- monoclinic HfO2, point defect Cu(i), spin magnetic moments of 1 and 0 μB in charge states +2 and +1, respectively: DD-r2SCAN (remark: one vibration describes it poorly; other motions may carry the capture; such barriers missed their lab check, and real ones can be far lower) Marcus electron-capture barrier, q = +2 0.46 eV